We ran DFT (PBE) on IrPt2NiSi4 (space group Pm) (remark: doubtful: it includes the strain energy of another functional's geometry) and found that its ΔHf is -0.6 eV/atom.
We ran DFT-LDA on Al2NP (space group P-3m1, #164) and found that its ΔHf is -0.4 eV/atom.
When Hf3WTi2N6 (space group C2/m, #12) is calculated with r2SCAN meta-GGA, the ΔHf is -1.6 eV/atom.
When WMoTiSi3 (space group Amm2, #38) is calculated with DFT (PBEsol), the ΔHf is -0.4 eV/atom.